First-principles data

- Ag<sub>4</sub>CoPdSn<sub>2</sub> (Pm, monoclinic): PBEsol average distance from the Co site to its 12 nearest neighbors 2.851 angstrom